1. C14H24AuKN2O6S2 (space group P-1): r²SCAN+rVV10 splitting of the top two valence bands 0.41 eV
2. Sc5NiGa2 (space group Pbam): r²SCAN bare plasma frequency ωpl 1.97 eV, r.m.s. Fermi speed 2.09 ×10⁵ m/s, bulk resistivity × electron mean free path 28.3 ×10⁻¹⁶ Ω m², ωp,min 1.39 eV, maximum plasma frequency 2.24 eV, product of resistivity and electron mean free path along the most favourable axis 23.1 ×10⁻¹⁶ Ω m²
3. Ta5VSb2 (space group P-4m2): r²SCAN volume per atom 17.8 Å³ per atom
4. Ca2NI (space group P63/mmc): r²SCAN K0 56 GPa
5. ZrIrPdZn (space group I-4m2): r²SCAN reflectivity for light of wavelength 450 nm 54 %, reflectivity for light of wavelength 550 nm 50 %, reflectivity for light of wavelength 633 nm 52 %, reflectivity for light of wavelength 650 nm 52 %
6. Sc3MgC (space group Pm-3m): r²SCAN K0 88 GPa
7. DyAl (space group Pm-3m): r²SCAN bare plasma frequency ωpl 3.90 eV, r.m.s. Fermi speed 6.49 ×10⁵ m/s, bulk resistivity × electron mean free path 22.1 ×10⁻¹⁶ Ω m²
8. Y4InN3 (space group P6_3/mmc): r²SCAN free-carrier plasma energy without interband screening 3.63 eV, unscreened plasma energy (minimum over polarisation directions) 0.87 eV, lowest bulk plasmon energy 12.91 eV, total solar absorptance of an opaque surface 54 %, luminous transmittance T_lum for a 10 nm thin film 56 %, hyperbolic bandwidth 0.54 eV
9. Sc3Rh3Ga8 (space group Immm): r²SCAN bare plasma frequency ωpl 3.09 eV, r.m.s. Fermi speed 3.56 ×10⁵ m/s, bulk resistivity × electron mean free path 20.3 ×10⁻¹⁶ Ω m², ωp,min 2.52 eV, maximum plasma frequency 3.34 eV, product of resistivity and electron mean free path along the most favourable axis 18.0 ×10⁻¹⁶ Ω m²
10. C15H17NO5S2 (space group P2_1): r²SCAN+rVV10 shifted to the HSE06 gap threshold energy for direct absorption of 1 per micrometer 3.21 eV, calculated onset–gap separation (E_onset − E_gap) 0.02 eV, threshold energy for direct absorption of 10 per micrometer 3.81 eV, α at 589 nm (direct transitions only) 0.00 per μm, ideal solar cell efficiency η (thickness L = 0.5 μm, direct absorption) 2.5 %
11. K3InF6 (space group Pn-3): r²SCAN first-order pressure coefficient of the electronic gap 71.8 meV/GPa, calculated derivative of the band gap with respect to ln V -2.81 eV, calculated aV (lowest direct gap) -3.73 eV, bulk modulus (K) 39.2 GPa
12. LaMg2Cu2 (space group I4/mmm): r²SCAN hyperbolic bandwidth 0.00 eV, absorptive part ε2 of the interband dielectric function averaged from 800 to 2500 nm 34
13. MnAlO4 (space group I4_1md): r²SCAN+U free-carrier plasma energy without interband screening 0.94 eV, unscreened plasma energy (minimum over polarisation directions) 0.83 eV, lowest bulk plasmon energy 7.76 eV, total solar absorptance of an opaque surface 75 %, luminous transmittance T_lum for a 10 nm thin film 69 %, hyperbolic bandwidth 0.00 eV
14. CoPd2Au (space group P4/mmm): r²SCAN Vzz(Co) -5.48 ×10²¹ V/m², electric field gradient asymmetry η at the cobalt nucleus 0.00, unsigned quadrupole coupling constant (QCC) of Co 55.7 MHz, highest zero-field quadrupole resonance frequency of the Co nuclei 11.9 MHz, Vzz(Pd) 1.82 ×10²¹ V/m², electric field gradient asymmetry η at the palladium nucleus 0.00
15. YRuRh2Ga4 (space group R-3m): r²SCAN hyperbolic bandwidth 0.00 eV, absorptive part ε2 of the interband dielectric function averaged from 800 to 2500 nm 25
16. Ni6GeSb (space group P4/mmm): r²SCAN PDOS(EF) of nickel 3d orbitals per eV per atom of Ni 0.48, PDOS(EF) of germanium 4s orbitals per eV per atom of Ge 0.007, PDOS(EF) of germanium 4p orbitals per eV per atom of Ge 0.24, PDOS(EF) of antimony 5s orbitals per eV per atom of Sb 0.009, PDOS(EF) of antimony 5p orbitals per eV per atom of Sb 0.36